crystal, space group, case, method, remark, result
wurtzite gallium mononitride, -, "Be atom occupying a Ga lattice site adjacent to a Mn atom occupying a Ga lattice site, charge-state-specific ground-state geometry", DD-r2SCAN, not checked against measurements, "(+/0) CTL above the VBM 1.12 eV; dε(+1/0)/dP, referenced to the VBM -1 meV/GPa; rate of change with pressure of E_C − E_T for the (+1/0) level 39 meV/GPa"
monoclinic hafnium dioxide, -, "Nb atom occupying a Hf lattice site adjacent to a Sc atom occupying a Hf lattice site, charge-state-specific ground-state geometry", HSEsol, not checked against measurements, "(+/0) CTL above the VBM 0.32 eV; dε(+1/0)/dP, referenced to the VBM -1 meV/GPa; rate of change with pressure of E_C − E_T for the (+1/0) level 12 meV/GPa"
B1 magnesium monoxide, -, "Mn atom occupying a Mg lattice site, spin magnetic moments of 3 and 4 μB in charge states +2 and +1, respectively", HSE, -, (2+/+) CTL above the VBM 1.64 eV; (2+/+) CTL below the CBM 4.90 eV
diamond cubic elemental silicon, "Fd-3m, no. 227", "N substitutional adjacent to an interstitial C atom, spin magnetic moments of 0 and 1 μB in charge states +1 and 0, respectively", HISS, this method missed its lab check, (+/0) CTL above the VBM 0.63 eV; donor ionization energy (+/0) 0.80 eV
alpha-quartz silicon(IV) oxide, "P3_221, no. 154", "Zr atom occupying a Si lattice site adjacent to an interstitial Li atom, spin magnetic moments of 1 and 0 μB in charge states 0 and -1, respectively", HSE, -, acceptor ionization energy (0/-) 6.33 eV; (0/-) CTL below the CBM 1.49 eV
wurtzite AlN, P63mc, "Si on Al's site next to a vacancy of N, net spin 0 μB at charge 0 and 1 μB at charge -1", DD-r2SCAN, -, acceptor ionization energy (0/-) 5.24 eV; (0/-) CTL below the CBM 1.41 eV
cubic Sc2O3, Ia-3, "interstitial H, net spin 1 μB at charge 0 and 0 μB at charge -1", r²SCAN, one charge is never the lowest (negative U); this method missed its lab check, acceptor ionization energy (0/-) 1.52 eV; (0/-) CTL below the CBM 2.91 eV
alpha-arsenic(III) selenide, -, interstitial Cr atom, HSE, a lower state may be missing; less sure for a partly filled d or f shell; this method missed its lab check, (2+/+) CTL above the VBM 1.27 eV; (2+/+) CTL below the CBM 0.77 eV; (+/2-) CTL above the VBM 1.54 eV; (+/2-) CTL below the CBM 0.50 eV
Lu substituting for W in free-standing monolayer 2H-WS2, -, -, r2SCAN+rVV10 with spin–orbit coupling, such values missed their lab check, (-/2-) CTL above the VBM 1.73 eV; (-/2-) CTL below the CBM -0.02 eV; absolute (-1/-2) transition level (vacuum level = 0) -4.00 eV
dysprosium(III) oxide (Dy2O3), "Ia-3, no. 206", interstitial Au atom, r2SCAN with HSE06 band edges, "a lower state may be missing; spin-orbit coupling matters here, and is left out; less sure for a partly filled d or f shell; the carriers may be the host's own; an unsure finite-size correction; a charge may not be stable; the host's gap may be too narrow", (4+/3+) CTL above the VBM 0.33 eV; (4+/3+) CTL below the CBM 5.12 eV
magnesium aluminium oxide spinel, "Fd-3m, no. 227", K atom occupying a Mg lattice site, HSE, the carriers may be the host's own; a charge may not be stable; the host's gap may be too narrow; not checked against measurements, (2+/+) CTL above the VBM 0.42 eV; (2+/+) CTL below the CBM 6.76 eV; (+/0) CTL above the VBM 0.97 eV; donor ionization energy (+/0) 6.21 eV
zincite (zinc monoxide), -, "Ga atom occupying a Zn lattice site adjacent to a Zn-site vacancy, spin magnetic moments of 2 and 1 μB in charge states +1 and 0, respectively", DD-r2SCAN, -, (+/0) CTL above the VBM 0.96 eV; donor ionization energy (+/0) 2.39 eV